DFT results

formula & symmetry & functional & result \\
\hline
Cu$_{2}$HgSiSeS$_{2}$Te & No. 8 & PET-OMAD-S (machine-learned potential) & formation energy from the elements -0.28 eV/atom \\
intermetallic MnIrCoSn & No. 216 & SevenNet-0 (machine-learned potential) & V/N 14.7 Å³ per atom \\
intermetallic Fe$_{5}$CoRh$_{2}$ & No. 139 & vdW-DF2 & net spin moment 2.15 Bohr magnetons per atom \\
intermetallic TiRu$_{8}$ & No. 139 & GFN1-xTB (tight binding) & V/N 14.3 Å³ per atom \\